Calculated properties

Crystal, Space group, System, Theory, Electronic DOS in a window of about ±0.4 eV centered on the Fermi energy [states/eV per atom]
Pd₂Au₃In₃, "P31m, No. 157", "Ni_Au center, 1 of 9 replaced", HSE06, 0.218
Ti₆MoFe, "I4/mmm, No. 139", "W_Mo center, 1 of 4 replaced", MS0, 1.243
YZr4N4, I4/m, "P substituting for N, 1 in 16", SOGGA11, 0.357
MgIn₂, "C2/c, No. 15", -, HSE06, 0.354